First-principles data

HSE06 run on Pb5STe4 (C2/m), Bi substituting for Pb (next to 6 Te), 1 in 15 (remark: doubtful: the cells may differ in a second way, such as a distortion that only some of them made, so their differences needn't come from the stated change) finished: theoretical largest gap near EF = 0.902 eV
LDA run on ScInN2 (C2/c), neutral N vacancy (next to 4 In and 2 Sc), 32-atom cell finished: theoretical largest gap near EF = 0.326 eV, theoretical energy gap between occupied and unoccupied states = 0.000 eV